Calculated properties

1. hexagonal CaCuP in P6₃/mmc, no. 194, Si at the P position (Si(P)), 1 out of 8: r2SCAN meta-GGA energy of substitution 1.63 eV
2. orthorhombic MgCd₂Zn₃O₆ in C222, no. 21, neutral Cd on the Zn site (Cd(Zn)) (site 2 of 2), calculated in a cell of 24 atoms: DFT (PBE) calculated largest gap near EF 0.488 eV, calculated E_gap (HOMO-LUMO) 0.488 eV
3. cubic Si₂C(001) in Fd3̄m, no. 227, slab thickness = 8.1 Å: r2SCAN meta-GGA (remark: doubtful) electronic density of states near the Fermi level (within about 0.2 eV) 0.282 states/eV per atom
4. tetragonal ThSiO₄ in I4₁/amd, no. 141: DFT (PBEsol) ΔEf -3.46 eV/atom; vs experiment: formation enthalpy -2117.5 kJ/mol (thorite, 298.15 K)
5. tetragonal CoNiSi₄ in P4/mmm, no. 123, neutral missing Co atom (v(Co)), biaxially strained by -1% in the (001) plane, supercell of 24 atoms, pure-element chemical potentials: SevenNet-0 (machine-learned potential) energy of formation 2.31 eV
6. monoclinic Hf₄ZrSc₃Si₄Ge₄ in Cm, no. 8: SevenNet-l3i5 (machine-learned potential) G_Hill 49.72 GPa, Young's modulus E in the Hill approximation 130.8 GPa, maximum phonon frequency at Γ (simulation cell) 361.7 cm-1, formation energy referenced to the Pmn21 phases of HfZrSiGe and HfScSiGe -0.362 meV per atom
7. rhombohedral Li₂TaNbO₆ in R3, no. 146, neutral missing Li atom (v(Li)) (site 2 of 2), calculated in a cell of 40 atoms: DFT (PBEsol) total spin magnetic moment of the cell 0.999 μB, maximum site-projected spin moment 0.082 μB
8. NbSTe in R3m, sheet, 3 layers: PBE+D3(BJ) electronic density of states near the Fermi level (within about 0.2 eV) 1.072 states/eV per atom